Calculated properties

- Ag6GeO4(SO4) (I41/amd): r²SCAN+rVV10 theoretical electronic band gap 0.00 eV